Calculated properties

With DFT-r2SCAN, we obtain for Zr2Ir3Si in R-3m, no. 166 a Zr 4d orbital occupancy per atom of 3.0, a band center ε_4d − EF of occupied Zr states of -2.87 eV, an Ir 5d orbital occupancy per atom of 8.0, a band center ε_5d − EF of occupied Ir states of -3.53 eV, a Si 3p orbital occupancy per atom of 2.9 and a band center ε_3p − EF of occupied Si states of -4.82 eV.
Calculations on KAgCrO4 in P2_1/m, no. 11 with DFT-r2SCAN yield an O 2p orbital occupancy per atom of 4.8 and an occupied O 2p band center relative to the valence band maximum of -2.89 eV.
Calculations on La2WO6 in P212121 with DFT-r2SCAN yield an O 2p orbital occupancy per atom of 4.8 and an occupied O 2p band center relative to the valence band maximum of -1.88 eV.
Calculations on Rb2PbSnBi2 in P3m1, no. 156 with r2SCAN+rVV10 yield a Bi 6p orbital occupancy per atom of 3.6 and an occupied Bi 6p band center relative to the valence band maximum of -2.16 eV.
Calculations on Ba2AuGa3Ge4 in P-4m2, no. 115 with DFT-r2SCAN yield a Ga 4p orbital occupancy per atom of 2.2, a band center ε_4p − EF of occupied Ga states of -4.22 eV, a Ge 4s orbital occupancy per atom of 1.5, a band center ε_4s − EF of occupied Ge states of -8.46 eV, a Ge 4p orbital occupancy per atom of 3.0 and a band center ε_4p − EF of occupied Ge states of -3.16 eV.
With r2SCAN+rVV10, we obtain for C2H2KN9 in P2_1/c, no. 14 a K 3p orbital occupancy per atom of 6.0, an occupied K 3p band center relative to the valence band maximum of -11.83 eV, a C 2p orbital occupancy per atom of 1.9, an occupied C 2p band center relative to the valence band maximum of -6.14 eV, a N 2p orbital occupancy per atom of 3.2 and an occupied N 2p band center relative to the valence band maximum of -4.24 eV.
Calculations on AgGa2O2(AsO4) in C2/c, no. 15 with DFT-r2SCAN yield an Ag 4d orbital occupancy per atom of 9.9, an occupied Ag 4d band center relative to the valence band maximum of -1.19 eV, a Ga 4s orbital occupancy per atom of 0.5, an occupied Ga 4s band center relative to the valence band maximum of -6.54 eV, a Ga 4p orbital occupancy per atom of 0.7 and an occupied Ga 4p band center relative to the valence band maximum of -4.42 eV.
With DFT-r2SCAN, we obtain for Ni5Zn2GeB2 in P4/mbm, no. 127 a Ni 3d orbital occupancy per atom of 8.9, a band center ε_3d − EF of occupied Ni states of -2.56 eV, a Zn 3d orbital occupancy per atom of 10, a band center ε_3d − EF of occupied Zn states of -7.74 eV, a Ge 4s orbital occupancy per atom of 1.5 and a band center ε_4s − EF of occupied Ge states of -10.04 eV.
With DFT-r2SCAN, we obtain for BaV2TeO8 in C2/m, no. 12 a Ba 5p orbital occupancy per atom of 5.9, an occupied Ba 5p band center relative to the valence band maximum of -11.67 eV, a V 3d orbital occupancy per atom of 3.0, an occupied V 3d band center relative to the valence band maximum of -4.24 eV, a Te 5s orbital occupancy per atom of 1.6 and an occupied Te 5s band center relative to the valence band maximum of -8.29 eV.
With DFT-r2SCAN, we obtain for LaPdPt in Cmcm, no. 63 a La 5d orbital occupancy per atom of 2.0, a band center ε_5d − EF of occupied La states of -2.94 eV, a La 4f orbital occupancy per atom of 0.2, a band center ε_4f − EF of occupied La states of -2.55 eV, a Pd 4d orbital occupancy per atom of 9.2 and a band center ε_4d − EF of occupied Pd states of -3.33 eV.
Calculations on Ba3Fe2IrO9 in P-3m1, no. 164 with r2SCAN+U yield a Ba 5p orbital occupancy per atom of 5.9, an occupied Ba 5p band center relative to the valence band maximum of -10.59 eV, a Fe 3d orbital occupancy per atom of 5.7, an occupied Fe 3d band center relative to the valence band maximum of -5.56 eV, an Ir 5d orbital occupancy per atom of 6.1 and an occupied Ir 5d band center relative to the valence band maximum of -4.82 eV.
With DFT-r2SCAN, we obtain for CaLaPd5Si2 in P4/mmm, no. 123 a Si 3p orbital occupancy per atom of 3.1 and a band center ε_3p − EF of occupied Si states of -3.57 eV.
With DFT-r2SCAN, we obtain for Ba2Ti4O9F2 in C2/m, no. 12 a Ba 5p orbital occupancy per atom of 5.9, an occupied Ba 5p band center relative to the valence band maximum of -9.98 eV, a Ti 3d orbital occupancy per atom of 2.0, an occupied Ti 3d band center relative to the valence band maximum of -2.97 eV, an O 2p orbital occupancy per atom of 4.9 and an occupied O 2p band center relative to the valence band maximum of -2.08 eV.
With r2SCAN+rVV10, we obtain for delta-CsPbI3 in Pnma a Cs 5p orbital occupancy per atom of 6.0, an occupied Cs 5p band center relative to the valence band maximum of -7.44 eV, a Pb 6s orbital occupancy per atom of 2.0, an occupied Pb 6s band center relative to the valence band maximum of -6.82 eV, a Pb 6p orbital occupancy per atom of 1.6 and an I 5p orbital occupancy per atom of 5.4.
With r2SCAN+rVV10, we obtain for C18H32N8O2 in P-1, no. 2 a C 2p orbital occupancy per atom of 2.9, an occupied C 2p band center relative to the valence band maximum of -4.36 eV, a H 1s orbital occupancy per atom of 0.7, an occupied H 1s band center relative to the valence band maximum of -4.87 eV, an O 2p orbital occupancy per atom of 4.6 and an occupied O 2p band center relative to the valence band maximum of -2.77 eV.
Calculations on Pd5SbP in P4/mmm, no. 123 with DFT-r2SCAN yield a Pd 4d orbital occupancy per atom of 9.3, a band center ε_4d − EF of occupied Pd states of -3.46 eV, a Sb 5s orbital occupancy per atom of 1.6, a band center ε_5s − EF of occupied Sb states of -10.13 eV, a Sb 5p orbital occupancy per atom of 3.3 and a band center ε_5p − EF of occupied Sb states of -4.54 eV.
Calculations on Ba2Pt5Ge4 in Cmce with DFT-r2SCAN yield a Ge 4p orbital occupancy per atom of 3.0 and a band center ε_4p − EF of occupied Ge states of -3.91 eV.
With DFT-r2SCAN, we obtain for ScGa6Al in P4/mmm a Sc 3d orbital occupancy per atom of 2.0, a band center ε_3d − EF of occupied Sc states of -2.01 eV, a Ga 4s orbital occupancy per atom of 1.1, a band center ε_4s − EF of occupied Ga states of -5.78 eV, a Ga 4p orbital occupancy per atom of 2.0 and a band center ε_4p − EF of occupied Ga states of -4.05 eV.
With r2SCAN+U, we obtain for CaMn3O5 in P21/m a Mn 3d orbital occupancy per atom of 5.0, an occupied Mn 3d band center relative to the valence band maximum of -4.17 eV, an O 2p orbital occupancy per atom of 5.2 and an occupied O 2p band center relative to the valence band maximum of -4.28 eV.
Calculations on Cs2CuNbTe4 in Fddd, no. 70 with r2SCAN+rVV10 yield a Cs 5p orbital occupancy per atom of 6.0, an occupied Cs 5p band center relative to the valence band maximum of -8.81 eV, a Cu 3d orbital occupancy per atom of 9.8, an occupied Cu 3d band center relative to the valence band maximum of -2.46 eV, a Nb 4d orbital occupancy per atom of 4.2 and an occupied Nb 4d band center relative to the valence band maximum of -2.48 eV.
Calculations on MnNi9Sb2 in P4/mmm, no. 123 with DFT-r2SCAN yield a Sb 5p orbital occupancy per atom of 3.6 and a band center ε_5p − EF of occupied Sb states of -5.50 eV.
Calculations on NaLi2GdBi2 in P-3m1, no. 164 with DFT-r2SCAN yield a Gd 5d orbital occupancy per atom of 1.9, a Gd 4f orbital occupancy per atom of 7.1, an occupied Gd 4f band center relative to the valence band maximum of -6.31 eV, a Bi 6s orbital occupancy per atom of 1.7, an occupied Bi 6s band center relative to the valence band maximum of -10.83 eV and a Bi 6p orbital occupancy per atom of 4.4.
Calculations on MgZrIr2 in P4/mmm, no. 123 with DFT-r2SCAN yield a Zr 4d orbital occupancy per atom of 3.0, a band center ε_4d − EF of occupied Zr states of -3.59 eV, an Ir 5d orbital occupancy per atom of 8.2 and a band center ε_5d − EF of occupied Ir states of -3.13 eV.
Calculations on Hf3Rh4As4 in Pm with DFT-r2SCAN yield a Hf 5d orbital occupancy per atom of 3.0, a band center ε_5d − EF of occupied Hf states of -3.02 eV, a Rh 4d orbital occupancy per atom of 8.3, a band center ε_4d − EF of occupied Rh states of -3.03 eV, an As 4s orbital occupancy per atom of 1.5 and a band center ε_4s − EF of occupied As states of -12.25 eV.
Calculations on LaY3Ti4O12 in Pm, no. 6 with r2SCAN+U yield a Ti 3d orbital occupancy per atom of 2.1, an occupied Ti 3d band center relative to the valence band maximum of -3.63 eV, an O 2p orbital occupancy per atom of 5.0 and an occupied O 2p band center relative to the valence band maximum of -4.93 eV.
With r2SCAN+rVV10, we obtain for SbP2O6F2 in P-3 a Sb 5s orbital occupancy per atom of 1.3, an occupied Sb 5s band center relative to the valence band maximum of -7.71 eV, a Sb 5p orbital occupancy per atom of 1.2, an occupied Sb 5p band center relative to the valence band maximum of -8.05 eV, a P 3p orbital occupancy per atom of 1.0 and an occupied P 3p band center relative to the valence band maximum of -7.54 eV.
Calculations on Ba2Pd6SbAs in R-3m, no. 166 with DFT-r2SCAN yield a Ba 5p orbital occupancy per atom of 6.0, a band center ε_5p − EF of occupied Ba states of -13.84 eV, a Pd 4d orbital occupancy per atom of 9.4, a band center ε_4d − EF of occupied Pd states of -2.79 eV, a Sb 5s orbital occupancy per atom of 1.5 and a band center ε_5s − EF of occupied Sb states of -10.44 eV.
With DFT-r2SCAN, we obtain for AuTi3N2 in P6_3/mmc, no. 194 an Au 5d orbital occupancy per atom of 9.6, a band center ε_5d − EF of occupied Au states of -4.93 eV, a Ti 3d orbital occupancy per atom of 2.6, a band center ε_3d − EF of occupied Ti states of -3.16 eV, a N 2p orbital occupancy per atom of 4.2 and a band center ε_2p − EF of occupied N states of -5.73 eV.
With DFT-r2SCAN, we obtain for Nb9VO25 in I-4 a Nb 4d orbital occupancy per atom of 2.5, an occupied Nb 4d band center relative to the valence band maximum of -3.69 eV, a V 3d orbital occupancy per atom of 2.9, an occupied V 3d band center relative to the valence band maximum of -3.30 eV, an O 2p orbital occupancy per atom of 4.8 and an occupied O 2p band center relative to the valence band maximum of -2.37 eV.
Calculations on Ag2PbMnF8 in P2/m, no. 10 with r2SCAN+U yield a Mn 3d orbital occupancy per atom of 4.6, an occupied Mn 3d band center relative to the valence band maximum of -5.59 eV, a F 2p orbital occupancy per atom of 5.6 and an occupied F 2p band center relative to the valence band maximum of -4.29 eV.
With DFT-r2SCAN, we obtain for Ba2CaAu4Ge3 in P-4m2, no. 115 a Ba 5p orbital occupancy per atom of 6.0, a band center ε_5p − EF of occupied Ba states of -13.70 eV, an Au 5d orbital occupancy per atom of 9.7, a band center ε_5d − EF of occupied Au states of -4.85 eV, a Ge 4s orbital occupancy per atom of 1.7 and a band center ε_4s − EF of occupied Ge states of -8.31 eV.
With r2SCAN+rVV10, we obtain for Na2Mg2BiAs in P4mm a Bi 6s orbital occupancy per atom of 1.8, an occupied Bi 6s band center relative to the valence band maximum of -10.33 eV, a Bi 6p orbital occupancy per atom of 4.8, an occupied Bi 6p band center relative to the valence band maximum of -1.71 eV, an As 4s orbital occupancy per atom of 1.8 and an occupied As 4s band center relative to the valence band maximum of -10.20 eV.